Calculations on PdNa₂Se₂ (#36) with vdW-DF-cx yield a magnetic moment of 0.00 μ_B/atom.

Calculations on ZnCdGeSe₄ (#82) with DFT (r2SCAN) yield a modulus of rigidity of 17 GPa and a Young's modulus E of 45 GPa.

With r2SCAN+rVV10, we obtain for KSc2Te3 (P-3m1) a mass per unit volume of 4.81 g/cc, an energy relative to competing phases of 19 meV per atom, a cohesive energy of 4.24 eV per atom and a total density of states (TDOS) at EF of 0.38 per eV per atom.

With DD-r2SCANH, we obtain for O3-ScNaO₂ a computed VBM–CBM gap of 7.26 eV.